crystal; case; functional; remark; result
rearranged form of amorphous Al2O3 with OH, then modified (OH replaced by F: 3.6 per nm²); recoil ejection of AlF from the surface, kick along the outward normal to the group AlF as a whole with ligands that it shared with its neighbours, which has 4 Al-O and 1 F-Al bonds to the surface and whose Al lies 2.39 Å below the highest atom, 1.11 nm² cell at 0 K; PBEsol on r2SCAN geometries; "not checked against measurements; a learned potential made the glass"; frozen-atom removal energy (to take neutral AlF far away with every atom frozen) 13.04 eV
aminated monoclinic HfO2(001), with 3.8 bridging NH2 and 3.8 bridging OH per nm², then modified (added HCl: 5.7 per nm²); recoil ejection of Cl from the surface, kick along the outward normal to the Cl atom, which has no covalent bonds to the surface and lies 0.08 Å below the highest atom, 1.06 nm² cell at 0 K; PBEsol on r2SCAN geometries; "not checked against measurements; it's an ion on the surface but leaves neutral, so this includes moving an electron"; frozen-atom removal energy (to take neutral Cl far away with every atom frozen) 5.31 eV
H-covered Si(110) (one H on each first-layer Si) after incorporating 0.8 HCl units per nm² of surface; recoil ejection of SiCl from the surface, whole SiCl group kicked along the outward surface normal, 3 Si–Si bonds to the surface, group's Si atom 2.59 Å below the topmost atom, 1.25 nm² cell, 0 K; r2SCAN+rVV10 on r2SCAN geometries; the same calculation in r2SCAN missed its lab check on differences between elements' cohesive energies; frozen-atom removal energy (to take neutral SiCl far away with every atom frozen) 6.90 eV